{"compound": "Li2InGaSe4", "space_group": "I-4", "system": "+3% uniaxial strain along [001], other dimensions held", "method": "DFT-PBEsol", "remark": "without LO-TO splitting", "highest optical phonon frequency at Γ [cm-1]": 340}
{"compound": "AlNbO4 (aluminum niobate)", "space_group": "I-4m2", "method": "DFT-PBEsol", "remark": "without LO-TO splitting", "highest optical phonon frequency at Γ [cm-1]": 701}